First-principles data

Compound, Symmetry, Case, Method, Remark, Result
amorphous InGaZnO4 with 6.9 OH per nm², -, "band of the bend of OH bonded to two Zn (the lower in wavenumber of 2 such; one mode per cell) at the reacting site before the step O-H* + O-AlCl2* → (O)2AlCl* + HCl (earlier: AlCl3 monomer binds at O-H and loses Cl as HCl), 1.2 nm² cell", PBEsol, "such values missed their lab check in r2SCAN+rVV10; one small patch, and a learned potential made the glass; other bonds also changed, which the equation doesn't show", ω_harm 743 1/cm
monoclinic gallium oxide, -, "Mg–vacancy defect pair (MgGa–VGa), on the Ga site with 4 O neighbours at a mean 1.84 Å and the Ga site with 4 O neighbours at a mean 1.84 Å, net spin 1 μB at charge +1 and 2 μB at charge 0, in a metastable form at charge 0", HISS, "the same atoms are lower as another defect; one charge is never the lowest (negative U); the pair isn't bound at some charges; the carrier changes its orbital on the way; one vibration describes it poorly; the host also self-traps holes; from an extrapolated curve; such barriers missed their lab check, and real ones can be far lower", "classical thermal barrier for hole capture from the 1D configuration-coordinate model, starting charge state 0 0.45 eV; nonradiative hole capture barrier in the Marcus approximation, charge state 0 before capture 0.13 eV"
F-doped rutile GeO2 (P42/mnm) with 3.12% of the O sites substituted (2.2×10²¹ cm⁻³), -, "periodic array of neutral dopants, at the undoped r2SCAN lattice, no spin-orbit coupling", TASK on r²SCAN geometries, the same calculation in HSE06 missed its lab check, "c-axis optical effective mass of the undoped host at the same electron density in the rigid-band approximation 0.505 mₑ; optical effective mass for E ⊥ c (pure host, rigid bands, equal electron count) 0.595 mₑ"
gaseous Ni(N(CH3)2)Cl, -, -, PW6B95-D3(BJ)//ωB97X-D3(BJ), "the singlet is spin-contaminated, so the true gap may be twice this", spin-state splitting (singlet minus triplet) 32.3 kJ mol⁻¹
"hydrogenated silicon-rich silicon nitride (SRN, a-SiN:H, H atomic fraction 13%) represented by Si52N56H16", -, "reaction Si-H + HCl → Si-Cl + H2 of one molecule with one Si-H bond, at one 1.5 Å bond picked for a low transition state and for a low product, with the attacked Si bonded to 1 H, 2 N and 1 Si, and the leaving H to 1 Si", PBE0-D3(BJ) on r²SCAN+rVV10 geometries, the same calculation in r2SCAN+rVV10 missed its lab check on reaction energies; the glass is a bond-switching model, "ΔEr (free gas + empty glass → reacted glass + free gaseous byproduct, < 0 if favorable) -1.24 eV"
gas-phase Si(CH3)3(N(CH3)2) + HBr ⟶ SiBr(CH3)3 + HN(CH3)2, -, -, ωB97X-D3(BJ), -, "entropy change at 298 K and 1 bar from the separated reactants to the singlet activated complex of step 2 of 2 -171.0 J/(mol K); zero-point energy contribution to the transition-state enthalpy relative to the separated reactants (singlet pathway, step 2 of 2) 25.4 kJ mol⁻¹"
MgO (magnesium oxide), -, "Al–vacancy defect pair (AlMg–VMg), charge 0, spin 1/2, about Cs symmetry, nucleus: O with 5 Mg at 2.14 to 2.22 Å, with the most spin", PBEsol on HSE06 geometries, "HSE06, which gave the structure, may spread the hole too far; its structure isn't quite that of the measured centre", isotropic ¹⁷O HFCC -22.5 MHz; anisotropic part b of the ¹⁷O hyperfine interaction (A∥ = a_iso + 2b) -68.7 MHz; quadrupolar coupling constant χ of oxygen-17 -7.98 MHz; Voronoi spin population of the atom 0.470 electrons
AlSb (aluminum antimonide), -, "Si interstitial (Si(i)), charge +2", r2SCAN, -, silicon–aluminum distance for the 4 closest aluminum neighbors 2.79 Å; spring constant along the Si–Al axis for each of the 4 nearest Al atoms 1.8 eV/Å²; silicon–antimony distance for the 6 closest antimony neighbors 3.11 Å; spring constant along the Si–Sb axis for each of the 6 nearest Sb atoms 0.6 eV/Å²
amorphous Ga-Zn oxide (Ga:Zn = 1:5), -, "O atom (neighbours Zn at 1.87 Å (which has 3 O), Zn at 1.89 Å (4 O), Zn at 1.89 Å (4 O), Zn at 2.20 Å (5 O); 3.66 Å from the defect) at an O vacancy (charge +2; the missing O was bonded to 4 Zn; nearest metals Zn at 2.3 Å, Zn at 2.4 Å, Zn at 2.6 Å, Zn at 3.3 Å and Zn at 3.4 Å), 1 eV broadening, energy scale calibrated to ZnO's measured peak", r²SCAN with half a core hole, such values missed their lab check; a learned potential made the glass, "O K-edge XANES onset energy at σ = 0.25 Mb 531.88 eV; centroid energy of the O K-edge absorption spectrum between 528 and 548 eV 539.07 eV; location of the 1st of 4 maxima in the O K-edge absorption cross-section 534.8 eV; E_peak (O K-edge XAS, 2nd of 4 peaks) 537.1 eV; position of the 3rd of 4 oxygen K-edge X-ray absorption peaks 541.4 eV; O K-edge XAS peak position (4th of 4 peaks) 545.3 eV"
the gas-phase dissociative ionization e⁻ + S(NEt2)2 → S(NEt2) + NEt2⁺ (rearranged) + 2 e⁻, -, -, r²SCAN-D4//ωB97X-D3(BJ), not checked against measurements, 0 K thermochemical limit for the reaction 6.93 eV
SiMe3(NMe2) adsorbed on β-Si3N4(0001) with 6.0 Si-H and 6.0 NH per nm², -, "coverage 0.67 per nm², intact", RPBE-D3//r²SCAN+rVV10, not checked against measurements, ΔE_ads (negative means binding) -0.62 eV
Be-doped tetragonal (P42/nmc) ZrO2 with Be on 3.12% of cation sites and compensating vacancies on 1.56% of O sites, -, "clamped to the polar phase's (001) plane at -2% biaxial strain, in its own lowest orientation, one quasi-random Zr31BeO63 cell", HSE06 on r²SCAN+rVV10 geometries, not checked against measurements, "highest occupied level relative to that of the polar Pca2_1 film, aligned at the anions -0.08 eV; conduction band minimum relative to that of the polar Pca21 film (aligned at the anions) 0.37 eV"
gas-phase reaction MoH2Cp2 + SiF(OSiH3)3 → MoH2CpF + Si(OSiH3)3(cyclo[CHCHCHCHCH]), -, second reactant: a molecular model of a fluoride; surface modeled: silica, transition-state theory with Eckart tunneling on PW6B95-D3(BJ)//ωB97X-D3(BJ), not checked against measurements, log₁₀[k∞(100 °C)/(cm³ molec⁻¹ s⁻¹)] -44.8; log₁₀[k∞(200 °C)/(cm³ molec⁻¹ s⁻¹)] -38.8; log₁₀[k∞(300 °C)/(cm³ molec⁻¹ s⁻¹)] -34.9; log₁₀[k∞(400 °C)/(cm³ molec⁻¹ s⁻¹)] -32.2
amorphous Hf2Si2O5N2, -, "reaction Si-O + HBr → Si-Br + H-O of one molecule with one Si-O bond, at one 1.67 Å bond picked as typical, with the attacked Si bonded to 2 O and 2 N, and the leaving O to 2 Si at an angle of 129° to the bond", rev-vdW-DF2 on r²SCAN+rVV10 geometries, the same calculation in r2SCAN+rVV10 missed its lab check on reaction energies; a learned potential made the glass; other bonds change too; the search is unsure in glasses with a metal, E(product) − E(empty glass) − E(free molecule) 1.36 eV
dissociation of adsorbed NH3 into adsorbed NH2 and H on Mo(321) with 1.2 preadsorbed ethylbenzene molecules per nm², -, "1.67 nm² cell, PhEt: ethylbenzene", rev-vdW-DF2, this method missed its lab check on clean surfaces' barriers; the clean surface's cell may differ in width, "change in apparent activation energy relative to the clean surface, both measured from the gas phase 0.09 eV"
HfSiO4, I41/amd, "F on O's site next to P on Si's site, charge +1, spin 1/2, about Cs symmetry, nucleus: Si with 4 O at 1.62 to 1.65 Å, 2.71 Å from the atom with the most spin", HSE06, this charge is never the stable one; the isotropic part lacks core polarization, eigenvalue of A(²⁹Si) closest to zero 14.9 MHz; ²⁹Si principal hyperfine coupling constant (intermediate in magnitude) 17.9 MHz; largest-magnitude principal value of the ²⁹Si hyperfine tensor 18.1 MHz
reaction of H3PO4 with the titanium silicate model compound TiF3-OSi(OH)3 to break the Ti–O bond under aqueous conditions, -, "3 further explicit waters, etchant at 1 mol/L, a path on which the metal first binds the new group", ωB97M-V/SMD//B3LYP-D4, "this method missed its lab check; the metal has fewer neighbors than in many solids, so may react far more easily than its film; the metal may hold too few waters; ωB97M-V's barriers on metals are below measured ones; forms with a further bridge, which can be much lower, were left out", Gibbs free energy of activation ΔG‡ at 25 °C for the greatest climb from the reactants or any previously reached minimum 53.7 kJ mol⁻¹; log10 of the reaction rate per bond in 1/s from the Eyring equation at 25 °C with 1 M etchant 3.4
GaN (gallium nitride), -, "substitutional Mo on the Ga site (MoGa), charge +2, spin 1/2, about Cs symmetry, nucleus: Ga with 4 N at 1.91 to 2.02 Å, 3.25 Å from the atom with the most spin, mean of 2 alike", PBEsol on HSE06 geometries, the isotropic part lacks core polarization, isotropic hf interaction constant a of ⁶⁹Ga 78.4 MHz; dipolar hyperfine coupling T(⁶⁹Ga) (A∥ = A_iso + 2T) 5.19 MHz
bcc iron, -, Pd substitutional (PdFe), RPBE, this method missed its lab check, "V_rel 9.4 Å3; formation energy sensitivity to equibiaxial tensile strain in the (110) plane, ∂E_form/∂ε -115 meV/%; strain derivative of the defect formation energy under uniaxial tension along [100] -31 meV/%"
CCN* → CN* + C* on Al/Co-terminated CoAl(110), -, -, harmonic transition-state theory on RPBE//rev-vdW-DF2, -, base-10 logarithm of the per-site reverse rate constant in s⁻¹ at 300 °C and unit coverages -0.4
N dangling bond (backed by two Si) with added H near the interface of Si3N4 on the polar faces of GaN, -, "2.5 Å into the amorphous Si3N4 from interface 2, the N face, (000-1), of GaN against Si3N4", HSE06, one site in one model; a lower structure may be missing; not checked against measurements, "BE w.r.t. free H atom (positive = bound, midgap EF in GaN) 3.89 eV; Eb vs. free H atom (EF = Ec of GaN, > 0 if bound) 2.92 eV"
Pt in place of one Ti atom 1.1 Å below the Si/Ti-terminated Ti5Si3(0001) surface, -, -, rev-vdW-DF2, this method missed its lab check on pure metals, "Pt_Ti defect formation energy with chemical potentials from solid Pt and solid Ti -0.03 eV; seg. energy (ref. like site at depth 3.8 Å, negative favors this site) -0.11 eV"
α-cristobalite SiO2(101) with 4.9 single silanols per nm², -, "C atom (in a molecule with no bond to the surface; bonded to 3 H and N) of intact adsorbed HNEtMe, coverage 0.61 per nm²", r²SCAN on r²SCAN+rVV10 geometries, "at best metastable, as a reacted form is lower", "ground-state QTAIM charge of C 0.35 e; Bader charge on core-ionised C, counting the hole's positive charge -0.79 e; Bader electrons gained by the adsorbate upon core-hole creation (overestimates the charge transfer) 0.08"
gas-phase reaction SiF3(NEtMe) → SiF3(NHMe) + C2H4, -, -, ωB97M-V//PBE0-D3(BJ), not checked against measurements, reaction Gibbs free energy at 500 K and 1 bar -5 kJ mol⁻¹; reaction Gibbs free energy at 700 K and 1 bar -38 kJ mol⁻¹